{"formula": "gaseous SeO2(OH)2", "case": "name: dihydroxodioxoselenium", "xc": "ωB97M-V//ωB97X-D3(BJ)", "O 2p component of the MO hosting the attached electron after geometry relaxation of the anion [%]": 61, "Se 4s component of the MO hosting the attached electron after geometry relaxation of the anion [%]": 16, "Se 4p component of the MO hosting the attached electron after geometry relaxation of the anion [%]": 15, "weight of the relaxed anion's excess-electron orbital outside the span of the occupied free-atom shells [%]": 5, "root-mean-square radius of the excess electron's orbital at the optimized anion geometry [Å]": 1.9}
{"formula": "gaseous OEt", "case": "name: ethoxyl radical", "xc": "ωB97M-V//ωB97X-D3(BJ)", "O 2p component of the MO hosting the attached electron after geometry relaxation of the anion [%]": 80, "H 1s component of the MO hosting the attached electron after geometry relaxation of the anion [%]": 17, "root-mean-square radius of the excess electron's orbital at the optimized anion geometry [Å]": 1.3}
{"formula": "gaseous (COF)2", "case": "name: oxalyl fluoride", "xc": "ωB97M-V//ωB97X-D3(BJ)", "O 2p component of the MO hosting the attached electron after geometry relaxation of the anion [%]": 46, "C 2p component of the MO hosting the attached electron after geometry relaxation of the anion [%]": 40, "F 2p component of the MO hosting the attached electron after geometry relaxation of the anion [%]": 7, "weight of the relaxed anion's excess-electron orbital outside the span of the occupied free-atom shells [%]": 7, "root-mean-square radius of the excess electron's orbital at the optimized anion geometry [Å]": 1.6}
{"formula": "gaseous CF3O", "case": "name: trifluoromethoxy radical", "xc": "ωB97M-V//ωB97X-D3(BJ)", "O 2p component of the MO hosting the attached electron after geometry relaxation of the anion [%]": 77, "F 2p component of the MO hosting the attached electron after geometry relaxation of the anion [%]": 18, "root-mean-square radius of the excess electron's orbital at the optimized anion geometry [Å]": 1.2}
{"formula": "gaseous RuO2F2", "case": "name: difluorodioxoruthenium", "xc": "ωB97M-V//ωB97X-D3(BJ)", "O 2p component of the MO hosting the attached electron after geometry relaxation of the anion [%]": 48, "Ru 4d component of the MO hosting the attached electron after geometry relaxation of the anion [%]": 46, "F 2p component of the MO hosting the attached electron after geometry relaxation of the anion [%]": 4, "root-mean-square radius of the excess electron's orbital at the optimized anion geometry [Å]": 1.4}
{"formula": "gaseous MnO2", "case": "name: manganese dioxide", "xc": "ωB97M-V//ωB97X-D3(BJ)", "O 2p component of the MO hosting the attached electron after geometry relaxation of the anion [%]": 73, "Mn 3d component of the MO hosting the attached electron after geometry relaxation of the anion [%]": 25, "root-mean-square radius of the excess electron's orbital at the optimized anion geometry [Å]": 1.4}
{"formula": "gaseous IO2", "case": "name: iodine dioxide", "xc": "ωB97M-V//ωB97X-D3(BJ)", "O 2p component of the MO hosting the attached electron after geometry relaxation of the anion [%]": 57, "I 5p component of the MO hosting the attached electron after geometry relaxation of the anion [%]": 39, "root-mean-square radius of the excess electron's orbital at the optimized anion geometry [Å]": 1.8}
{"formula": "gaseous ClO", "case": "name: chlorine monoxide", "xc": "ωB97M-V//ωB97X-D3(BJ)", "O 2p component of the MO hosting the attached electron after geometry relaxation of the anion [%]": 75, "Cl 3p component of the MO hosting the attached electron after geometry relaxation of the anion [%]": 22, "root-mean-square radius of the excess electron's orbital at the optimized anion geometry [Å]": 1.3}